DFT results

Task: estimate the optB88-vdW result for CoRuSi2 in #4.
Answer: calculated bandgap 0.0 eV

Task: estimate the PBE0@PBE result for TlAlPAs in P3m1.
Answer: calculated bandgap 1.3 eV

Q: What does PBE+D3(BJ) give for a sheet of Sb4Se3Te3 in #8 (1L)?
A: The calculated bandgap is 0.6 eV.
Measurements on bulk Sb2Se1.5Te1.5 (alloy) find an optical gap of 0.09 eV (optical properties).

Task: estimate the r2SCAN meta-GGA result for CrOCl in Pmmn.
Answer: calculated bandgap 1.5 eV
In experiments on it, the band gap is 2.8 eV (bulk).

Task: estimate the DFT-LDA result for Pt3Ru in #44.
Answer: calculated bandgap 0.0 eV

Task: estimate the PBE+D3 result for SnCa2O4 in #55.
Answer: calculated bandgap 2.6 eV
When SnCa2O4 (Pbam) is measured, the band gap is 5.05 eV.

Q: What does HSE06@PBE give for In4TeSeS2 in Pm?
A: The calculated bandgap is 1.2 eV.

Q: What does B3LYP give for TaPO5 in P4/nmm?
A: The calculated bandgap is 5.7 eV.